Computed values

Compound & Symmetry & System & Functional & Strain energy [meV atom⁻¹] & Uniaxial stress (tension positive) [GPa] \\
\hline
zinc-blende CdS & F-43m & +1% uniaxial strain along [001], other dimensions held & PET-OMat-S (machine-learned potential) & 0.576 & 0.685 \\